Simulation summary

We ran r2SCAN+rVV10 on 151Eu Mössbauer spectroscopy of RbEu2I5 (P21/c) and found that its mean isomer shift against EuF3 is -14.2 mm/s. We ran r2SCAN+rVV10 on C9H14AgN5S3 (P63/m) and found that its mean Bader charge (Ag) is 0.50 e, its mean Bader charge (C) is 0.35 e, its mean Bader charge (N) is -1.25 e, its mean Bader charge (H) is 0.16 e and its mean Bader charge (S) is 0.14 e.